formula; symmetry; system; theory; remark; result
P21/c Hf0.5Zr0.5O2 with 6.25% of the cations replaced by Mg and 12.5% by Nb; -; stress-free, one quasi-random Hf13Zr13Nb4Mg2O64 cell; DFT-r2SCAN; not checked against measurements; mean optical permittivity 4.82
Pd2Al3; P-3m1; free-standing [2-1-10] nanowire (d = 0.98 nm), 20 atoms per repeat, as Al12Pd8; PBEsol on rescaled r2SCAN geometries; not checked against measurements; "excess energy over the bulk crystal (0 K) 0.755 eV/atom; excess energy per nominal surface area (0 K) 1.87 J/m²"